Simulation summary

Crystal & Space group & measured & Theory & Energy of formation [eV/atom] \\
\hline
HgGaO₂ & C2/m & - & r2SCANh & -1.37 \\
CsSc₃Ru₂Sn & P4/nmm & - & r²SCAN & -0.48 \\
Co2Ni8Ge & C2/m & - & r²SCAN & -0.06 \\
Cu₂ZnGeO₄ & I-42d & - & HSE & -1.18 \\
CdSb2O4 & P42/mbc & - & r²SCAN & -1.37 \\
WZnB & Cmcm & - & r²SCAN & -0.10 \\
3C-GaP & - & formation enthalpy -24.8 kcal/mol (sphalerite, 298 K, from cell with red phosphorus, emf) & r²SCAN & -0.52 \\
Cs₃Rb₂AgP₂ & P6₃/mmc & - & r²SCAN & -0.35 \\
Be₆PbGe₅P₁₂ & P1 & - & r²SCAN & -0.29 \\
NiCuH & P4/nmm & - & r²SCAN & -0.01 \\
Li₉Sr₂Cu₁₉ & P-3m1 & - & r2SCAN+rVV10 & 0.02 \\
Li10Lu10O19 & C2 & - & r²SCAN & -3.08 \\
Hf₁₆Ni₃₁InAl₁₆ & I-4m2 & - & r²SCAN & -0.60 \\
LiTbP₄O₁₂ & C2/c & - & r²SCAN & -2.67 \\
Nb9C6Sb2 & P-31m & - & r²SCAN & -0.46 \\
ordered Mg₀.₅Cd₀.₅O & R-3m & - & HSE & -1.86 \\